Simulation summary

When Mg2SeS (No. 115) is calculated with DFT (r2SCAN), the r2SCAN high-frequency relative permittivity is 4.01.
We ran DFT (r2SCAN) on Sc8OsPt2 (C2/m) and found that its enthalpy of formation is -0.7 eV per atom.